{"compound": "PtCuAl₄", "space_group": "I422", "method": "DFT-PBEsol", "mean atomic volume [Å3/atom]": 15.3}
{"compound": "LaPd₂Sb₂", "space_group": "P4/nmm", "method": "PET-OMat-S (machine-learned potential)", "mean atomic volume [Å3/atom]": 23.3}
{"compound": "NaSbSeTe", "space_group": "Pmn2₁", "method": "DFT (LDA)", "remark": "doubtful", "mean atomic volume [Å3/atom]": 27.8}
{"compound": "MgSn3O4", "space_group": "P21/m", "method": "DFT-PBEsol", "mean atomic volume [Å3/atom]": 15.3}
{"compound": "W₂S₃Se", "space_group": "Pmc2₁", "method": "PBE+D3(BJ)", "mean atomic volume [Å3/atom]": 18.0}
{"compound": "WGeSi", "space_group": "I4mm", "method": "DFT-PBEsol", "mean atomic volume [Å3/atom]": 14.1}
{"compound": "Ga₂AlBAs₄", "space_group": "Pm", "method": "GFN1-xTB (tight binding)", "mean atomic volume [Å3/atom]": 20.3}
{"compound": "Cd₂MgZn₃O₆", "space_group": "Cm", "method": "RPBE", "mean atomic volume [Å3/atom]": 14.3}
{"compound": "Ga₂AsSb", "space_group": "P3m1", "method": "DFT-PBE", "mean atomic volume [Å3/atom]": 26.9}
{"compound": "In₂PAs", "space_group": "P4̄m2", "method": "GFN1-xTB (tight binding)", "mean atomic volume [Å3/atom]": 27.3}
{"compound": "Sc2InAlGaN5", "space_group": "C2/m", "method": "SevenNet-l3i5 (machine-learned potential)", "mean atomic volume [Å3/atom]": 10.9}
{"compound": "LaSi₂NbO₈", "space_group": "I4̄m2", "method": "SevenNet-0 (machine-learned potential)", "mean atomic volume [Å3/atom]": 12.2}